Crystal, Symmetry, Case, Functional, Remark, Result
CoI3, C2/m, "neutral I vacancy (site 1 of 2), 32-atom cell", r²SCAN+rVV10, -, average outward displacement of the defect's nearest neighbors 0.233 angstrom; maximum change in position of a host atom 0.244 angstrom
vacancy-ordered double perovskite K2RuBr6, -, "neutral Ru vacancy (V_Ru), 36-atom cell", DFT-r2SCAN, -, average outward displacement of the defect's nearest neighbors 0.190 angstrom; maximum change in position of a host atom 0.382 angstrom
Ga2 Mn1 Ni1 Rh4, P4/mmm, "neutral Ga vacancy (V_Ga) (site 1 of 2), 32-atom cell", DFT-PBEsol, -, average outward displacement of the defect's nearest neighbors -0.067 angstrom; maximum change in position of a host atom 0.067 angstrom
VFe4Al3, P4/mmm, "neutral Al vacancy (site 1 of 2), 32-atom cell", DFT-r2SCAN, doubtful, average outward displacement of the defect's nearest neighbors -0.174 angstrom; maximum change in position of a host atom 0.180 angstrom
C4 Ge7 Si1, P3m1, "neutral C vacancy (V_C) (site 1 of 4), 36-atom cell", DFT-r2SCAN, -, average outward displacement of the defect's nearest neighbors -0.268 angstrom; maximum change in position of a host atom 1.497 angstrom
Ca2MnPd9, P4/mmm, "neutral Ca-on-Pd antisite (site 2 of 4), 24-atom cell", DFT-r2SCAN, -, average outward displacement of the defect's nearest neighbors 0.062 angstrom; maximum change in position of a host atom 0.214 angstrom
In3GaAl3P7, Imm2, "neutral In vacancy (site 3 of 3), 28-atom cell", DFT-r2SCAN, -, average outward displacement of the defect's nearest neighbors -0.096 angstrom; maximum change in position of a host atom 0.105 angstrom
As3 Ga8 P5, R3m, "neutral P vacancy (V_P) (site 2 of 5), 48-atom cell", DFT-r2SCAN, -, average outward displacement of the defect's nearest neighbors -0.146 angstrom; maximum change in position of a host atom 0.465 angstrom
Li1 Rh1 Sn1 Zr1, F-43m, "neutral Li on the Zr site (Li_Zr), 32-atom cell", DFT-r2SCAN, -, average outward displacement of the defect's nearest neighbors -0.116 angstrom; maximum change in position of a host atom 0.299 angstrom
Al3 In3 P4 Sb2, P1, "neutral P vacancy (V_P) (site 2 of 4), 24-atom cell", DFT-r2SCAN, -, average outward displacement of the defect's nearest neighbors -0.109 angstrom; maximum change in position of a host atom 0.705 angstrom
In1 Sr4 Zn1, P4/mmm, "neutral Sr vacancy (V_Sr) (13-fold site), 24-atom cell", DFT-r2SCAN, -, average outward displacement of the defect's nearest neighbors 0.024 angstrom; maximum change in position of a host atom 0.899 angstrom
Mo2 N4 Nb1 Ti1, P-6m2, "neutral Mo vacancy (V_Mo), 32-atom cell", DFT-PBEsol, -, average outward displacement of the defect's nearest neighbors 0.029 angstrom; maximum change in position of a host atom 0.191 angstrom
TiRuNiAl, F-43m, "neutral Ni vacancy, 32-atom cell", DFT-r2SCAN, -, average outward displacement of the defect's nearest neighbors -0.086 angstrom; maximum change in position of a host atom 0.131 angstrom
Cu11Sb3, Pm, "neutral Cu-on-Sb antisite (site 1 of 3), 28-atom cell", DFT-r2SCAN, -, average outward displacement of the defect's nearest neighbors -0.130 angstrom; maximum change in position of a host atom 0.184 angstrom
As2 Bi1 S3 Y6, P-1, "neutral As on the S site (As_S) (site 1 of 2), 36-atom cell", DFT-r2SCAN, -, average outward displacement of the defect's nearest neighbors 0.024 angstrom; maximum change in position of a host atom 0.044 angstrom
Hf4ZnInC2, P-6m2, "neutral Zn-on-Hf antisite (site 1 of 2), 32-atom cell", DFT-r2SCAN, -, average outward displacement of the defect's nearest neighbors 0.063 angstrom; maximum change in position of a host atom 0.113 angstrom
Cd3ZnSSe3, Pm, "neutral Se vacancy (site 1 of 3), 32-atom cell", DFT-HSE06, -, average outward displacement of the defect's nearest neighbors -0.241 angstrom; maximum change in position of a host atom 0.666 angstrom
In6PSb5, Cm, "neutral P-on-Sb antisite (site 2 of 5), 36-atom cell", DFT-r2SCAN, -, average outward displacement of the defect's nearest neighbors -0.203 angstrom; maximum change in position of a host atom 0.226 angstrom
CrIr2Zn, P4/mmm, "neutral Ir vacancy, 32-atom cell", DFT-r2SCAN, -, average outward displacement of the defect's nearest neighbors -0.015 angstrom; maximum change in position of a host atom 0.106 angstrom
Al6 Ni1 Rh3, P3m1, "neutral Rh vacancy (V_Rh) (site 2 of 3), 30-atom cell", DFT-r2SCAN, -, average outward displacement of the defect's nearest neighbors 0.006 angstrom; maximum change in position of a host atom 0.103 angstrom
Sb2 Ta1 Ti5, P-4m2, "neutral Ta on the Sb site (Ta_Sb), 32-atom cell", DFT-r2SCAN, -, average outward displacement of the defect's nearest neighbors -0.063 angstrom; maximum change in position of a host atom 0.101 angstrom
Li2CoSnS4, Pc, "neutral Sn-on-Li antisite (site 1 of 2), 32-atom cell", DFT-HSE06, -, average outward displacement of the defect's nearest neighbors 0.310 angstrom; maximum change in position of a host atom 0.574 angstrom
Mg4 Mn1 N8 Ta3, R-3m, "neutral Mg vacancy (V_Mg) (site 2 of 2), 32-atom cell", DFT-r2SCAN, -, average outward displacement of the defect's nearest neighbors 0.085 angstrom; maximum change in position of a host atom 0.178 angstrom
Al1 Ga3 N2 Sb2, P1, "neutral Ga vacancy (V_Ga) (site 1 of 6), 32-atom cell", DFT-r2SCAN, doubtful: the result may have an error that comes from the set-up or the analysis, average outward displacement of the defect's nearest neighbors 0.211 angstrom